With DFT-PBEsol, we obtain for a two-dimensional (2D) nanosheet of BiSbSe3 in R3m (1 monolayer) a theoretical min. direct gap of 1.034 eV.
Calculations on a Va_Zn^0 center in CaZnF4 in C2/c (24 atoms per supercell, pure elements as reference) with DFT-r2SCAN yield a formation energy E_f of 9.2 eV.
Calculations on a Ti_Y^0 center (next to 1 Ge, 4 Si and 4 Ti) in Y2Ti2GeSi in P4mm (24-atom supercell) with DFT (LDA) yield a mean outward relaxation of the nearest neighbours around the defect of -0.040 Å and a maximum host-atom displacement of 0.082 Å.
With DFT-PBE, we obtain for MgAu2Al(10-10) in P63/mmc (3.8-Å-thick slab) a mean NN distance of 2.688 Å, a geometric slab thickness excluding atomic radii of 2.638 Å and a separation of the closest pair of atoms of 2.669 Å.